{"compound": "Ba5Ti3O10(O2)", "space_group": "Cm", "method": "r2SCAN+rVV10", "volume [Å³/atom]": 14}
{"compound": "Ni11Fe2O14", "space_group": "P-1", "method": "r2SCAN+U", "shear modulus [GPa]": 100, "Young's modulus [GPa]": 256}